Calculated properties

Within ωB97M-V/SMD//B3LYP-D4, the aqueous cleavage of the Si-C bond of SiF3-C6H5 (a cluster model of a low-k film, as made or after a plasma) by water (associative mechanism in pure water, 3 extra explicit H2O, alternative to the lowest-energy path found) (remark: this method missed its lab check) is found to have a ΔG‡(25 °C, largest rise from reactants or any earlier minimum) of 123.3 kJ mol⁻¹.
the aqueous cleavage of the Ge-Si bond of Ge(SiH3)(OH)2-SiH3 (a cluster model of SiGe) by HF (1 further explicit water, etchant at 1 mol/L, direct path with no adduct) was studied in ωB97M-V/C-PCM//B3LYP-D4 (remark: this method missed its lab check; ωB97M-V's barriers for Ge and SiGe are far above those from measured etch rates), where its ΔG‡(25 °C, largest rise from reactants or any earlier minimum) equals 194.1 kJ mol⁻¹ and its log10(k_Eyring/s⁻¹) per bond at 25 °C with 1 mol/L etchant equals -21.2.
In–O bond cleavage in In(OH)2(H2O)-OIn(OH)2(H2O) (a cluster model of In2O3) by H2SO4 in aqueous solution (explicit solvation by 3 further H2O, 1 mol/L etchant with its constituents already together, a pathway other than the lowest identified, initiated by coordination of the new group to the metal) was studied in PBE0-D3(BJ)/SMD//B3LYP-D4 (remark: this method missed its lab check; the metal has fewer neighbors than in many solids, so may react far more easily than its film; the metal may hold too few waters; ωB97M-V's barriers on metals are below measured ones; forms with a further bridge, which can be much lower, were left out), where its ΔG‡(25 °C, largest rise from reactants or any earlier minimum) equals 49.6 kJ mol⁻¹.
the aqueous oxidation of the Ge-Ge bond of Ge(GeH3)(OH)F-GeH3 (a cluster model of germanium) by H2O2 (3 further explicit waters, etchant at 1 mol/L, multistep oxidation) was studied in LC-ωPBE-D3(BJ)/SMD//B3LYP-D4 (remark: this method missed its lab check; ωB97M-V's barriers for Ge and SiGe are far above those from measured etch rates), where its ΔG‡(25 °C, largest rise from reactants or any earlier minimum) equals 139.6 kJ mol⁻¹ and its log10(k_Eyring/s⁻¹) per bond at 25 °C with 1 mol/L etchant equals -11.7.
the aqueous cleavage of the Si-Si bond of Si(OH)3-SiH2CH3 (a cluster model of carbon-doped silicon) by HF (associative alternative to the lowest reaction path identified, at 1 M etchant with 3 more explicit waters) was studied in DLPNO-CCSD(T)/CBS//B3LYP-D4 plus ωB97M-V/SMD solvation (remark: this method missed its lab check), where its ΔG‡(25 °C, largest rise from reactants or any earlier minimum) equals 129.1 kJ mol⁻¹.
Within PBE0-D3(BJ)/SMD//B3LYP-D4, the aqueous oxidation of the Ge-H bond of GeH(SiH3)2-H (a cluster model of SiGe) by H2O2 with NH3 (3 further explicit waters, etchant at 1 mol/L, its parts already together, one-step oxidation) (remark: this method missed its lab check; B3LYP-D4 and ωB97M-V disagree, so the saddle may be misplaced; ωB97M-V's barriers for Ge and SiGe are far above those from measured etch rates) is found to have a ΔG‡(25 °C, largest rise from reactants or any earlier minimum) of 128.2 kJ mol⁻¹ and a log10 k (Eyring, per bond, k in s⁻¹, 25 °C, 1 M preassociated etchant) of -9.7.
aqueous Si–Si bond cleavage in SiF3-SiH3 (a cluster model of silicon) by H2O with the assistance of NH3 (associative alternative to the lowest reaction path identified, at 1 M etchant with 3 more explicit waters) was studied in LC-ωPBE-D3(BJ)/SMD//B3LYP-D4 (remark: this method missed its lab check), where its ΔG‡(25 °C, largest rise from reactants or any earlier minimum) equals 92.6 kJ mol⁻¹.
the aqueous cleavage of the Si-Si bond of SiH(OSiH3)2-SiH3 (a cluster model of silicon's native oxide) by HF with H3O⁺ (3 extra explicit H2O, preassociated etchant at 1 mol/L, alternative to the lowest path found, direct route, no adduct) was studied in LC-ωPBE-D3(BJ)/SMD//B3LYP-D4 (remark: this method missed its lab check), where its ΔG‡(25 °C, largest rise from reactants or any earlier minimum) equals 145.3 kJ mol⁻¹.
Within LC-ωPBE-D3(BJ)/SMD//B3LYP-D4, Si-Ge bond oxidation in an aqueous medium with H2O2 as the oxidizing agent (SiGe represented by a SiH2(GeH3)-GeH3 cluster) (6 additional explicit water molecules, 1 M etchant, stepwise oxidation) (remark: this method missed its lab check; ωB97M-V's barriers for Ge and SiGe are far above those from measured etch rates) is found to have a ΔG‡(25 °C, largest rise from reactants or any earlier minimum) of 144.2 kJ mol⁻¹ and a log10(k_Eyring/s⁻¹) per bond at 25 °C with 1 mol/L etchant of -12.5.
the aqueous cleavage of the Si-H bond of Si(OSiH3)2(SiH3)-H (a cluster model of silicon's native oxide) by HF2⁻ (3 further explicit waters, etchant at 1 mol/L, associative path) was studied in ωB97M-V/C-PCM//B3LYP-D4 (remark: this method missed its lab check), where its ΔG‡(25 °C, largest rise from reactants or any earlier minimum) equals 62.9 kJ mol⁻¹ and its log10(k_Eyring/s⁻¹) per bond at 25 °C with 1 mol/L etchant equals 1.8.
Within PBE0-D3(BJ)/SMD//B3LYP-D4, Mo-O bond breaking by H2O in the water-solvated MoO2(OH)-OMoO2OH cluster model of MoO3 (2 extra explicit H2O, pure water, hydrolysis reaction) (remark: this method missed its lab check; the metal has fewer neighbors than in many solids, so may react far more easily than its film; the metal may hold too few waters; ωB97M-V's barriers on metals are below measured ones; forms with a further bridge, which can be much lower, were left out) is found to have a ΔG‡(25 °C, largest rise from reactants or any earlier minimum) of 39.5 kJ mol⁻¹ and a log10 of the Eyring rate constant per bond (s⁻¹) in pure water at 25 °C of 5.9.
Within ωB97M-V/SMD//B3LYP-D4, the aqueous cleavage of the Si-O bond of Si(OH)3-OPO(OH)2 (a cluster model of phosphosilicate glass) by HO2⁻ (keeping its O-O bond) (associative pathway, 3 additional explicit waters, etchant concentration 1 mol/L) (remark: this method missed its lab check) is found to have a ΔG‡(25 °C, largest rise from reactants or any earlier minimum) of 64.1 kJ mol⁻¹ and a log10(k_Eyring/s⁻¹) per bond at 25 °C with 1 mol/L etchant of 1.6.
Within LC-ωPBE-D3(BJ)/SMD//B3LYP-D4, Zr–O bond cleavage in Zr(OH)3-OZr(OH)3 (a cluster model of ZrO2) by H3PO4 in aqueous solution (4 additional explicit waters, etchant concentration 1 mol L⁻¹, via initial coordination of the entering ligand to the metal, not the lowest route located) (remark: this method missed its lab check; the metal has fewer neighbors than in many solids, so may react far more easily than its film; the metal may hold too few waters; ωB97M-V's barriers on metals are below measured ones; forms with a further bridge, which can be much lower, were left out) is found to have a ΔG‡(25 °C, largest rise from reactants or any earlier minimum) of 63.1 kJ mol⁻¹.
Si–O bond cleavage in Si(OH)2F-OSi(OH)3 (a cluster model of SiO2) by HF in aqueous solution (associative alternative to the lowest reaction path identified, at 1 M etchant with 2 more explicit waters) was studied in r²SCAN-D4/SMD//B3LYP-D4 (remark: this method missed its lab check), where its ΔG‡(25 °C, largest rise from reactants or any earlier minimum) equals 32.3 kJ mol⁻¹.
Within LC-ωPBE-D3(BJ)/SMD//B3LYP-D4, H3PO4-mediated Ge–O cleavage of Ge(OH)3-OSiH3 in water (cluster model for the oxide of SiGe) (microsolvated with 1 extra explicit H₂O, c(etchant) = 1 mol L⁻¹, associative mechanism, an alternative to the lowest path found) (remark: this method missed its lab check) is found to have a ΔG‡(25 °C, largest rise from reactants or any earlier minimum) of 46.9 kJ mol⁻¹.
Within ωB97M-V/C-PCM//B3LYP-D4, the breaking of the Zr-O bond in a cluster model of ZrO2, Zr(OH)3-OZr(OH)3, on reaction with F⁻ in the aqueous phase (with 1 additional explicit H₂O, etchant 1 mol/L, path beginning with the incoming ligand binding to the metal) (remark: this method missed its lab check; the metal has fewer neighbors than in many solids, so may react far more easily than its film; the metal may hold too few waters; with so few waters the barrier may be far off; ωB97M-V's barriers on metals are below measured ones; forms with a further bridge, which can be much lower, were left out) is found to have a ΔG‡(25 °C, largest rise from reactants or any earlier minimum) of 74.8 kJ mol⁻¹ and a log10(k_Eyring/s⁻¹) per bond at 25 °C with 1 mol/L etchant of -0.3.